First-principles data

Crystal	Space group	Case	Theory	Remark	Result
A15 V₃Sn	-	Sn-site Pb (Pb_Sn), 25% Pb-doped	r2SCAN+rVV10	doubtful	DOS within ~0.4 eV of EF 1.063 states/eV per atom
Pt₄Se₅Te₃	P3m1	Se-site Bi (BiSe) (site 3 of 5), 6.67% Bi-doped	r2SCAN+D3(BJ)	-	DOS within ~0.4 eV of EF 0.271 states/eV per atom
Ta₂NbW₃	Pm	-	PBE	-	DOS within ~0.4 eV of EF 0.687 states/eV per atom; enthalpy of mixing ΔH_mix from the Amm2 end members NbW and TaW -10.24 meV per atom
CaGa	Cmcm	Ga-site Sn (SnGa), 25% Sn-doped	MS2	-	DOS within ~0.4 eV of EF 0.510 states/eV per atom
Ca2P	R-3m	O substituting for P, under -1% of biaxial strain in the (0001) plane, 25% O	PBE+D3(BJ)	-	DOS within ~0.4 eV of EF 0.476 states/eV per atom
Nb₅C₂N₃	Cm	Nb-site Hf (HfNb) (site 3 of 5), 1/15 substitution	r2SCAN	-	DOS within ~0.4 eV of EF 0.460 states/eV per atom
Zr₈N₅	P4̄m2	Zr-site Sn (SnZr) (site 1 of 4), 6.25% Sn-doped	PBEsol	-	DOS within ~0.4 eV of EF 0.496 states/eV per atom
Ta₂AgAl₅	P4/mmm	Ag-site Pb (PbAg), 1/4 substitution	PBE	-	DOS within ~0.4 eV of EF 0.392 states/eV per atom
Ir7Pt	Cmmm	neutral Ir vacancy (site 3 of 4), 32-atom cell	r2SCAN	-	DOS within ~0.4 eV of EF 1.004 states/eV per atom
Sn4SiGe3	P3m1	neutral Li interstitial, 32-atom cell	PBEsol	-	DOS within ~0.4 eV of EF 0.182 states/eV per atom
TaP	P6̄m2	-1.2% biaxial strain in the (0001) plane	r2SCAN	-	DOS within ~0.4 eV of EF 0.153 states/eV per atom
Al₄Hf₂C₅	R3̄m	-	PBE	-	DOS within ~0.4 eV of EF 0.147 states/eV per atom